First-principles data

MnTiO3-II, start: HSE06
functional: spin-polarised G0W0@HSE06 (with r2SCAN+U's spin-orbit coupling added)
G0W0(HSE06) quasiparticle gap including SOC: 3.92 eV
splitting between majority- and minority-spin CBMs (HSE06-based G0W0, SOC included): 0.00 eV
offset of the lowest unoccupied d level above the conduction band edge from HSE06-based G₀W₀ including spin-orbit coupling: 0.00 eV